First-principles data

Task: estimate the ωB97X-D3(BJ) result for gaseous In(OH)(Me-amd)2⁺ (doublet, cation of: bis(N,N'-dimethylacetamidinato)(hydroxo)indium).
Answer: indium–oxygen distance 1.973 Å, shortest centre–ligand In–N bond distance 2.134 Å, longest centre–ligand distance r_max(In–N) 2.378 Å, smallest N–In–N valence angle 55 degrees, ∠(N–In–N)_max 142 degrees and smallest ∠(N–In–O) 89 degrees